Computed values

We ran r2SCAN on NiAs-type BaO [P6_3/mmc] and found that its lattice parameter a is 3.785 Å, its lattice constant c is 6.615 Å, its volumetric mass density is 6.204 g/cm^3 and its average nearest-neighbor distance ⟨dNN⟩ is 2.740 Å. In experiments on BaO (Fm-3m), the density is 5.992 g/cm³.
When Si4As7N [R3] is calculated with SCAN (remark: doubtful: it includes the strain energy of another functional's geometry), the ΔH_mix relative to SiN2 (Pa-3) and SiAs2 (Pa-3) is 172.5 meV/atom.
When Na2ScF5 [Immm] (at 6 GPa) is calculated with HSE06, the lattice parameter a is 3.903 Å, the length of lattice vector b is 5.314 Å, the lattice constant c is 10.15 Å, the volumetric mass density is 2.932 g/cm^3, the average nearest-neighbor distance ⟨dNN⟩ is 2.045 Å and the ⟨d⟩ from the Na site to its 9 NNs is 2.636 Å.
When Y5RuAl4 [P4/mmm] is calculated with AM05, the electronic DOS in a window of about ±0.2 eV centered on the Fermi energy is 0.373 states/eV per atom.
When Cs2SCl6 [Fm-3m] is calculated with PBEsol, the single-crystal elastic constant C44 is 7.70 GPa, the Hill-averaged Poisson ratio is 0.266, the polycrystalline longitudinal sound velocity is 2.528 km s⁻¹, the transverse elastic wave velocity in the polycrystal is 1.428 km s⁻¹ and the Debye temperature (elastic) is 153.7 K.
We ran PBEsol on BaCu2GeS3Se [P1] and found that its lowest optical-branch frequency at the BZ center (negative for an imaginary mode) is 36.50 cm⁻¹.
We ran r2SCAN on Ca2Ir2GaSi [P4mm] and found that its calculated band gap is 0.00 eV.
When FeCuN [P4/nmm] is calculated with SevenNet-l3i5 (machine-learned potential), the lowest optical-branch frequency at the BZ center (negative for an imaginary mode) is 59.17 cm⁻¹.